FePt₂Ni intermetallic (P4/mmm) by PET-OMat-S (machine-learned potential) → ΔH_f -0.22 eV atom⁻¹
In₄Ga₂P₃Sb₃ (P3m1) by PET-MAD-S 1.6 (machine-learned potential) → V/N 28.2 Å³ per atom
Cr₂MoO₉ (chromium molybdenum oxide) (P4/mmm), at 10 gigapascals by PET-MAD-S 1.6 (machine-learned potential) → V/N 11.8 Å³ per atom
Mo5B2Si (I4/mcm), -2.4% biaxial strain in the (001) plane by DFT-r2SCAN → (001) out-of-plane strain 2.364 %
zinc-blende beryllium sulphide (F4̄3m) by PET-OMAD-S (machine-learned potential) → V/N 14.2 Å³ per atom
tetragonal SRO (I4/mcm), (110) plane strained biaxially by +1% by DFT-r2SCAN → a 5.536 Å, lattice parameter c 8.067 Å, mass density 6.360 g/cc, mean NN distance 2.109 Å, smallest first-neighbour distance of ruthenium 1.974 Å, largest Ru–ligand distance in the first coordination shell 2.017 Å [experimental value: unstrained SrRuO3 (orthorhombic, Pnma): density 6.484 g/cm³]
Ga₆BSb₇ (R3m) by DFT-PBE → theoretical band gap 0.00 eV
InAlO₃ (indium aluminum oxide) (R3c), (0001) plane strained biaxially by +1.5% by DFT-PBEsol → lowest ω_opt(Γ) (< 0 if imaginary) 139.8 cm⁻¹